compound & case & functional & remark & result \\
\hline
bare NiAl(110) & reaction [C4H9S]* + MoO2Cl2 → Cl* + [C4H9S]MoO2Cl at a full inhibitor layer of butanethiol (bound by BuSH → C4H9S* + ½ H2; 6.5 per nm²), less one molecule per cell,, 0.92 nm² cell, gas at 10 Pa & transition-state theory on r2SCAN+rVV10 & not checked against measurements; from a constrained structure, not a true saddle; the adsorbed precursor is ionized, so this holds only at about one per cell; the products lie above the transition state; the reference layer relaxed to a lower form; the top may be a constrained point on the way into the layer; with estimated vibrations & Arrhenius activation energy of the reaction from the adsorbed state (400 °C) 0.09 eV; log10 of the prefactor of the reaction from the adsorbed state in s⁻¹ (400 °C) 11.6; log10 of the rate constant of the reaction from the adsorbed state in s⁻¹ (400 °C) 10.9 \\
bare Ru(0001) & reaction C11H19O2* + H2 → Hthd + H* at a full inhibitor layer of 2,2,6,6-tetramethyl-3,5-heptanedione (enol) (bound by Hthd → C11H19O2* + ½ H2; 1.9 per nm²), 1.57 nm² cell, gas at 10 Pa & transition-state theory on rev-vdW-DF2//r2SCAN+rVV10 & r2SCAN+rVV10 missed its lab check on layers' densities and losses; a barrierless path may exist & Arrhenius activation energy of the reaction from the adsorbed state (250 °C) 0.40 eV; log10 of the rate constant of the reaction from the adsorbed state in s⁻¹ (250 °C) 7.8; log10 of the reverse rate constant in s⁻¹ (250 °C) 6.8; log10 of the reaction probability per collision (250 °C) -3.4 \\
bare W(110) & reaction MoO2(acac)2 → MoO(acac)2* + O* (MoO2(acac)2 = bis(acetylacetonato)dioxomolybdenum) at a full inhibitor layer of (dimethylamino)trimethylsilane (bound by SiMe3(NMe2) → SiC5H14N* + ½ H2; 2.0 per nm²), 1.48 nm² cell, gas at 10 Pa & transition-state theory on optB88-vdW//r2SCAN+rVV10 & not checked against measurements; the inhibitors move aside, over an unknown barrier; with estimated vibrations & Arrhenius activation energy of the reaction from the adsorbed state (250 °C) 1.00 eV; log10 of the rate constant of the reaction from the adsorbed state in s⁻¹ (250 °C) 3.8; log10 of the reverse rate constant in s⁻¹ (250 °C) -0.4; log10 of the reaction probability per collision (250 °C) 0.0 \\
bare Cu(111) & reaction Al(iBu)3 → C12H26Al* + H* (by C-H scission; Al(iBu)3 = triisobutylaluminium) at a full inhibitor layer of aniline (bound by aniline → C6H6N* + ½ H2; 5.4 per nm²), 1.48 nm² cell, gas at 10 Pa & transition-state theory on r2SCAN+rVV10 & not checked against measurements; a surface atom is drawn up, over an unknown barrier; an unconfirmed saddle; with estimated vibrations & Arrhenius activation energy of the reaction from the adsorbed state (250 °C) 2.02 eV; log10 of the prefactor of the reaction from the adsorbed state in s⁻¹ (250 °C) 13.3; log10 of the rate constant of the reaction from the adsorbed state in s⁻¹ (250 °C) -6.2; log10 of the reaction probability per collision (250 °C) -20.3 \\
OH-terminated amorphous HfO$_{2}$ (6.7 OH nm⁻²) & reaction O-H* + Hf(NMe2)4 → O-Hf(NMe2)3* + HNMe2 (Hf(NMe2)4 = tetrakis(dimethylamido)hafnium) at a full inhibitor layer of 1,2,4-triazole (bound by triazole + OH* → C2H2N3* + H2O; 4.2 per nm²), less one molecule per cell,, cell footprint 1.19 nm², gas pressure set to 10 Pa & transition-state theory on r2SCAN+rVV10 & not checked against measurements; one patch of a glass that a learned potential made; the top may be a constrained point on the way into the layer; with estimated vibrations & Arrhenius activation energy of the reaction from the adsorbed state (250 °C) 0.63 eV; log10 of the rate constant of the reaction from the adsorbed state in s⁻¹ (250 °C) 7.0; log10 of the reverse rate constant in s⁻¹ (250 °C) 4.2; log10 of the reaction probability per collision (250 °C) -6.5 \\
bare TiN(100) & reaction [C4H7O2]* + MoCl5 → Cl* + [C4H7O2]MoCl4* at a full inhibitor layer of butanoic acid (bound by nPrCOOH → C4H7O2* + ½ H2; 5.6 per nm²), 1.78 nm² cell, gas at 10 Pa & transition-state theory on r2SCAN+rVV10 & not checked against measurements; each molecule is taken to wait as the bound ion; from a constrained structure, not a true saddle; the adsorbed precursor is ionized, so this holds only at about one per cell; with estimated vibrations & Arrhenius activation energy of the reaction from the adsorbed state (400 °C) 3.50 eV; log10 of the prefactor of the reaction from the adsorbed state in s⁻¹ (400 °C) 10.8; log10 of the rate constant of the reaction from the adsorbed state in s⁻¹ (400 °C) -15.4 \\
β-Si3N4(0001) with 6.0 Cl and 6.0 NH per nm² & reaction Cl* + HfCp(NMe2)3 → NMe2* + Hf(C5H5)Cl(NMe2)2 (HfCp(NMe2)3 = (cyclopentadienyl)tris(dimethylamido)hafnium), 1.50 nm² cell, gas at 10 Pa & transition-state theory on optB88-vdW//r2SCAN+rVV10 & r2SCAN+rVV10 missed its lab check on sticking probabilities & Arrhenius activation energy of the reaction from the adsorbed state (250 °C) 2.75 eV; log10 of the rate constant of the reaction from the adsorbed state in s⁻¹ (250 °C) -18.0; log10 of the reverse rate constant in s⁻¹ (250 °C) -22.4; log10 of the reaction probability per collision (250 °C) -30.1 \\
dried amorphous SiO2, with strained, exposed Si and 1.4 free OH per nm² & reaction O-H* + Hf(NMe2)4 → O-Hf(NMe2)3* + HNMe2 (Hf(NMe2)4 = tetrakis(dimethylamido)hafnium) at a full inhibitor layer of aniline (bound by aniline → C6H6N* + H*; 1.4 per nm²), 1.45 nm² cell, gas at 10 Pa & transition-state theory on ωB97M-V//r2SCAN+rVV10 & not checked against measurements; from a constrained structure, not a true saddle; one patch of a glass that a learned potential made; the slab has a lower form; with estimated vibrations & Arrhenius activation energy of the reaction from the adsorbed state (250 °C) 0.97 eV; log10 of the rate constant of the reaction from the adsorbed state in s⁻¹ (250 °C) 3.7; log10 of the reverse rate constant in s⁻¹ (250 °C) 5.9; log10 of the reaction probability per collision (250 °C) -0.1 \\
wurtzite CoO(0001) with 5.7 bridging OH per nm² (a model of cobalt's native oxide) & reaction C2H5O* + H2 → EtOH + H* at a full inhibitor layer of ethanol (bound by EtOH + OH* → C2H5O* + H2O; 5.7 per nm²), 1.40 nm² cell, gas at 10 Pa & transition-state theory on rev-vdW-DF2//r2SCAN+rVV10 & r2SCAN+rVV10 missed its lab check on layers' densities and losses; includes a rearrangement of the surface; the reference surface relaxed to a lower form; this method nearly closes the oxide's gap & Arrhenius activation energy of the reaction from the adsorbed state (250 °C) 0.53 eV; log10 of the rate constant of the reaction from the adsorbed state in s⁻¹ (250 °C) 6.2 \\
hydroxylated m-ZrO$_{2}$($\bar{1}$11) with 4.5 bridging OH/nm² & reaction [C2H3O2]* + HfCl4 → Cl* + [C2H3O2]HfCl3* at a full inhibitor layer of acetic acid (bound by AcOH + OH* → C2H3O2* + H2O; 4.5 per nm²), less one molecule per cell,, cell footprint 1.33 nm², gas pressure set to 10 Pa & transition-state theory on rev-vdW-DF2//r2SCAN+rVV10 & not checked against measurements; a higher saddle may lie on the way; an unconfirmed saddle; with estimated vibrations & Arrhenius activation energy of the reaction from the adsorbed state (250 °C) 0.31 eV; log10 of the rate constant of the reaction from the adsorbed state in s⁻¹ (250 °C) 10.1; log10 of the forward rate per site in s⁻¹, ignoring the reverse reaction (250 °C) 4.1 \\
Mo(110) surface covered by half a monolayer of oxygen on triply coordinated sites in a (2×1) pattern & reaction MoCl5 → MoCl4* + Cl* at a full inhibitor layer of butanethiol (bound by BuSH → C4H9S* + ½ H2; 5.0 per nm²), less one molecule per cell,, cell footprint 1.82 nm², gas pressure set to 10 Pa & transition-state theory on rev-vdW-DF2//r2SCAN+rVV10 & not checked against measurements; an unconfirmed saddle; each molecule is taken to wait as the bound ion; the adsorbed precursor is ionized, so this holds only at about one per cell; the reference layer relaxed to a lower form; with estimated vibrations & Arrhenius activation energy of the reaction from the adsorbed state (400 °C) 0.35 eV; log10 of the rate constant of the reaction from the adsorbed state in s⁻¹ (400 °C) 9.8; log10 of the forward rate per site in s⁻¹, ignoring the reverse reaction (400 °C) 4.1 \\
disordered RuO$_{2}$ layer on Ru(0001), with 3.8 OH per nm² (a model of ruthenium's native oxide) & reaction Ru(tmm)(CO)3 → Ru(tmm)(CO)2* + CO (Ru(tmm)(CO)3 = tricarbonyl(trimethylenemethane)ruthenium) at a full inhibitor layer of acetylacetone (enol) (bound by Hacac + OH* → C5H7O2* + H2O; 2.5 per nm²), cell footprint 1.57 nm², gas pressure set to 10 Pa & transition-state theory on r2SCAN+rVV10 & not checked against measurements; from a constrained structure, not a true saddle; its electronic state is in doubt; one patch of a glass that a learned potential made; the constraint may raise the top; the true top may be higher; with estimated vibrations & Arrhenius activation energy of the reaction from the adsorbed state (250 °C) 1.43 eV; log10 of the rate constant of the reaction from the adsorbed state in s⁻¹ (250 °C) -0.9; log10 of the reaction probability per collision (250 °C) -10.1 \\
amorphous MoO$_{3}$ with 4.1 × 10¹⁴ OH/cm² (model of Mo native oxide) & reaction [C4H9S]* + Ru(tmm)(CO)3 → [C4H9S]Ru(tmm)(CO)2* + CO (Ru(tmm)(CO)3 = tricarbonyl(trimethylenemethane)ruthenium) at a full inhibitor layer of butanethiol (bound by BuSH + OH* → C4H9S* + H2O; 4.1 per nm²), cell footprint 1.46 nm², gas pressure set to 10 Pa & transition-state theory on HSE06-D3(BJ)//r2SCAN+rVV10 & not checked against measurements; from a constrained structure, not a true saddle; its electronic state is in doubt; one patch of a glass that a learned potential made; with estimated vibrations & Arrhenius activation energy of the reaction from the adsorbed state (250 °C) 2.69 eV; log10 of the rate constant of the reaction from the adsorbed state in s⁻¹ (250 °C) -11.9; log10 of the reverse rate constant in s⁻¹ (250 °C) 4.2; log10 of the reaction probability per collision (250 °C) -23.3 \\
amorphous Al2O3 with 7.2 OH per nm² & reaction O-H* + Ru(dmpd)2 → O-Ru(dmpd)* + Hdmpd (Ru(dmpd)2 = bis(2,4-dimethylpentadienyl)ruthenium), 2.22 nm² cell, gas at 10 Pa & transition-state theory on optB88-vdW//r2SCAN+rVV10 & r2SCAN+rVV10 missed its lab check on sticking probabilities; a lower path may exist; one patch of a glass that a learned potential made; the saddle may be that of another motion; the slab has a lower form & Arrhenius activation energy of the reaction from the adsorbed state (250 °C) 1.18 eV; log10 of the rate constant of the reaction from the adsorbed state in s⁻¹ (250 °C) 0.6; log10 of the reverse rate constant in s⁻¹ (250 °C) 8.2; log10 of the reaction probability per collision (250 °C) -5.8 \\
clean (0001) surface of cobalt & reaction CoCp(CO)2 → C7H4CoO2* + H* (by C-H scission; CoCp(CO)2 = dicarbonyl(cyclopentadienyl)cobalt), cell footprint 0.84 nm², gas pressure set to 10 Pa & transition-state theory on optB88-vdW//r2SCAN+rVV10 & r2SCAN+rVV10 missed its lab check on sticking probabilities; with estimated vibrations & Arrhenius activation energy of the reaction from the adsorbed state (250 °C) 0.84 eV; log10 of the rate constant of the reaction from the adsorbed state in s⁻¹ (250 °C) 5.2; log10 of the reaction probability per collision (250 °C) 0.0 \\
amorphous WO3 with 4.1 OH per nm² (a model of tungsten's native oxide), carrying the product of O-H* + Ru(EtCp)(NC4H4) → O-Ru(EtCp)* + pyrrole & reaction Ru(EtCp)* + H2 → RuH* + EtCpH, 1.46 nm² cell, gas at 10 Pa & transition-state theory on optB88-vdW//r2SCAN+rVV10 & not checked against measurements; a lower path may exist; includes a rearrangement of the surface; one patch of a glass that a learned potential made; the reference surface relaxed to a lower form; with estimated vibrations & Arrhenius activation energy of the reaction from the adsorbed state (250 °C) 1.34 eV; log10 of the rate constant of the reaction from the adsorbed state in s⁻¹ (250 °C) 0.1; log10 of the forward rate per site in s⁻¹, ignoring the reverse reaction (250 °C) -7.1 \\